1. MgZn5CdSe7 (Cm): r²SCAN+rVV10 computed band gap 1.83 eV
2. YSc2In3S6 (C2/m): HSE computed band gap 1.05 eV